1. orthorhombic K$_2$CuP in Cmcm, Ni substitutional on Cu, 1 of 8 replaced: HSE computed widest gap in the density of states around E$_F$ 1.936 eV, computed energy separation between the highest filled and lowest empty states 1.936 eV, net μ$_{spin}$ per cell 1 Bohr magnetons, highest spin magnetic moment among all atomic sites 0.940 Bohr magnetons
2. zinc tetracyanoborate, neutral missing C atom (site 2 of 2) in a sheet, supercell of 19 atoms: HSE (remark: doubtful: two programs disagree under PBEsol) highest spin magnetic moment among all atomic sites 1.256 Bohr magnetons
3. tetragonal Hf$_4$MoPd(110) surface in P4/mmm, thickness t = 4.7 Å: r²SCAN surface energy γ 1.85 J/m^2
4. trigonal Y$_2$Cu$_2$GeSn in P3m1: GGA-PBEsol lowest zone-center optical phonon frequency (negative if imaginary) 101.4 cm⁻¹
5. orthorhombic Ag$_3$PSe$_4$ in Pmn2$_1$, Ni substitutional on Ag (site 2 of 2), 1 of 12 replaced: GGA-PBEsol net μ$_{spin}$ per cell 1 Bohr magnetons, highest spin magnetic moment among all atomic sites 0.535 Bohr magnetons
6. PbGeO3 in Pm-3m: vdW-DF3-opt2 computed bandgap 0.00 eV [measured: PbGeO3 (phase not stated): optical gap 3.94 eV (powder, nanostructure, flower-like microstructures of nanorods 100-300 nm wide, optical absorption edge)]
7. tetragonal MgRu$_2$Ge$_2$ in I4/mmm, Pb substitutional on Mg, 1 of 5 replaced: r²SCAN lattice parameter along the a axis 4.256 Å, c-axis length 9.481 Å, ⟨d$_{NN}$⟩ (dopant site, 18-fold coordination) 3.257 Å, relative change in volume per atom 1.371 %
8. Pt$_3$SeS$_5$, Al substitutional on Pt (next to 6 S) in a sheet, 1 of 9 replaced: HSE (remark: doubtful: it includes the strain energy of another functional's geometry) ΔE$_{sub}$ -0.47 eV
9. rhombohedral MgCd$_4$Se$_2$Te$_3$(11$\bar{2}$0) surface in R3m, thickness t = 8.9 Å: SCAN (remark: doubtful: it includes the strain energy of another functional's geometry) surface energy γ 0.30 J/m^2
10. tetragonal Al$_2$S$_2$Te in I4$_1$md: WC (remark: doubtful: it includes the strain energy of another functional's geometry) E$_f$ -0.87 eV/atom
11. YMnGe in P4/nmm, (101) surface, 10.3 Å film: r²SCAN mean density of states in a window of roughly ±0.2 eV centred on E$_F$ 0.609 states/eV per atom, spin polarization near the Fermi level -29.41 %, highest spin magnetic moment among all atomic sites 3.995 Bohr magnetons
12. orthorhombic Ca$_2$Ni$_6$Cu$_3$Ag in Imm2: PET-OMat-S (machine-learned potential) shear modulus (VRH average) 54.54 GPa, E$_{Hill}$ 140.6 GPa, highest Gamma-point phonon wavenumber of the calculated cell 288.1 cm⁻¹, ΔE$_{mix}$ vs. P6/mmm CaNi$_3$Cu$_2$ and P6/mmm CaNi$_3$Ag$_2$ 9.462 meV per atom, Hill-averaged Poisson ratio 0.289, speed of sound (longitudinal, polycrystalline) 5.163 km/s
13. CaAu$_2$Si$_2$, thin film exposing the (100) face, roughly 11 Å in thickness, outermost Au sites occupied by Cu: HSE electron work function 4.15 eV
14. orthorhombic ordered In$_{0.5}$Al$_{0.5}$N(010) surface in Pna2$_1$, thickness t = 13.3 Å: GGA-PBEsol ionization energy 5.64 eV
15. orthorhombic Sn$_2$PbMg$_2$Se$_2$Te$_3$ in Immm: GGA-PBEsol E$_f$ -0.59 eV/atom
16. MgCd5Hg2Te8 in Pm, neutral Te vacancy (site 5 of 8), 32-atom cell, from the pure elements: PET-OMat-S (machine-learned potential) formation energy 0.15 eV
17. orthorhombic La$_2$In(010) surface in Pnma, thickness t = 11.1 Å: r2SCAN+SOC mean density of states in a window of roughly ±0.2 eV centred on E$_F$ 1.399 states/eV per atom
18. A-type yttrium oxide(10$\bar{1}$1) surface, thickness t = 22.1 Å: HSE surface energy γ 1.98 J/m^2 [measured: Y2O3 (cubic, Ia-3): mean surface energy 1.66 J/m² (surface enthalpy)]
19. monoclinic ZrSi$_2$O$_6$(001) surface in C2/c, thickness t = 10.2 Å: HSE surface energy γ 1.55 J/m^2
20. NiAu$_2$In, thin film exposing the (100) face, ~8 Å thick ({110} of the parent tetragonal lattice): HSE electron work function 4.62 eV
21. MnRhAsO in P4/nmm, Cl substituting for O, 1 in 8: GGA-PBEsol mean density of states in a window of roughly ±0.4 eV centred on E$_F$ 0.289 states/eV per atom, spin polarization near the Fermi level -1.56 %, net μ$_{spin}$ per cell 0.282 Bohr magnetons, highest spin magnetic moment among all atomic sites 3.735 Bohr magnetons
22. Heusler TaCo$_2$Al, Ir substitutional on Co, 1 of 16 replaced: HSE ΔE$_{sub}$ -1.20 eV
23. tetragonal barium iron niobate in P4/mmm, Hf substitutional on Nb, 1 of 4 replaced: HSE12 (remark: not the ground state; doubtful) net μ$_{spin}$ per cell 19 Bohr magnetons
24. rhombohedral Rh$_3$Zn in R$\bar{3}$m: DFT-LDA mean density of states in a window of roughly ±0.4 eV centred on E$_F$ 1.199 states/eV per atom
25. Mg2RhAu in P4/mmm: WC mean density of states in a window of roughly ±0.2 eV centred on E$_F$ 0.297 states/eV per atom, average v$_F$ 6.464 10⁵ m/s
26. cubic MnAuCuAl in F$\bar{4}$3m, neutral missing Al atom, supercell of 32 atoms: r²SCAN mean density of states in a window of roughly ±0.4 eV centred on E$_F$ 0.344 states/eV per atom, spin polarization near the Fermi level -22.04 %, net μ$_{spin}$ per cell 32.43 Bohr magnetons, highest spin magnetic moment among all atomic sites 4.091 Bohr magnetons
27. rhombohedral ZnSn$_2$Bi(11$\bar{2}$0) surface in R3m, thickness t = 4.4 Å: r²SCAN mean distance to the closest neighbouring atom 2.729 Å, extent of the slab's atomic coordinates along the surface normal 3.262 Å, min. internuclear distance 2.692 Å
28. 1T-titanium diselenide in P$\bar{3}$m1: DFT-LDA mean density of states in a window of roughly ±0.4 eV centred on E$_F$ 0.395 states/eV per atom
29. orthorhombic Zr$_5$Sc$_3$Si in Fmm2: r²SCAN volume 21.9 Å^3/atom
30. Heusler TiCu$_2$Al, Si substitutional on Al, 1 of 8 replaced: HSE mean density of states in a window of roughly ±0.4 eV centred on E$_F$ 0.342 states/eV per atom
31. monoclinic Sr$_5$Sn$_2$ in C2/c: r²SCAN lattice parameter along the a axis 18.17 Å, length of lattice vector b 7.713 Å, c-axis length 8.505 Å, density 3.782 g/cm3, mean distance to the closest neighbouring atom 3.365 Å, lattice parameter β (conventional cell) 95.47 deg
32. tetragonal TiNi$_2$Si$_2$ in I4/mmm, neutral missing Ni atom, supercell of 25 atoms: HSE mean density of states in a window of roughly ±0.4 eV centred on E$_F$ 0.453 states/eV per atom